Computed values

tetragonal Si₅O₄Se₆ (I4̄)
functional: PBEsol's harmonic phonons
band gap shift due to zero-point motion in a fixed cell: -347 meV
phonon-induced band gap shift at 300 K excluding thermal expansion: -564 meV